DFT results

Ag5 Ta1 [C2/m] by PET-OMat-S (machine-learned potential) → average volume per atom 17.7 Å³ per atom
Ni2CoAl3 [Cmmm] by BEEF-vdW → electronic DOS in a window of about ±0.2 eV centered on the Fermi energy 0.572 states/eV per atom